{"compound": "Pd4In", "space_group": "No. 12", "method": "r2SCAN", "interband part of Im ε(ω) at a photon energy of 3 eV": 9.8, "interband part of Im ε(ω) at a photon energy of 5 eV": 5.6}